compound & symmetry & functional & remark & highest Γ-point phonon frequency [cm⁻¹] \\
\hline
Al$_{3}$PAs$_{2}$ & I$\bar{4}$m2, tetragonal & GFN1-xTB (tight binding) & without LO-TO splitting & 401 \\
sodium tungsten bromide (Na₂WBr₆) & Fm3̄m & BEEF-vdW & without LO-TO splitting & 213 \\